Simulation summary

TiAlN2 (titanium aluminum nitride) (#141), P_i migration, at rest P takes a site of N and pushes that atom out, at the highest saddle for diffusion in three dimensions, P next to 2 N and 1 Al and 1 Ti, host Al displaced off the lattice sites; r²SCAN; shortest P-N interatomic distance: 1.79 Å; shortest P-Al interatomic distance: 2.01 Å; shortest P-Ti interatomic distance: 2.05 Å; off-center displacement of P from the vacancy at the nearest ideal Al site: 1.24 Å; jump length of P: 1.28 Å